Crystal	Case	Method	Remark	ΔEB(Zn 1s, initial state) with respect to the pristine-film Zn average [eV]	Initial-state ΔBE(Zn 1s) vs. the same atom without the defect [eV]
InGaZnO4 in the amorphous state	Zn atom (bonded to 4 O; to 5 O without the defect; 2.50 Å from the defect) at an O vacancy holding one H (charge -1; as H on metal; the missing O was bonded to 2 In, 1 Ga and 1 Zn; nearest metals In at 1.6 Å, In at 2.0 Å, Zn at 2.2 Å, Ga at 3.3 Å and Ga at 3.4 Å)	r²SCAN	not checked against measurements; a learned potential made the glass; metals trap two of the electrons, and in HSE06 such forms are almost never as stable as charge +1; without the cell's charged background, about 0.2 eV higher per unit of positive charge; with the core hole its sign may differ	0.06	0.21